Computed values

RPBE gives phosphorus at the Σ7 (321)[1̄11] symmetric tilt grain boundary in fcc iridium (Γ = 1/0.83 atoms/nm²) (remark: the same calculation in r2SCAN missed its lab check) an impurity segregation energy from substitutional solution in bulk iridium, energetically most favourable site (negative if bound) of -1.82 eV.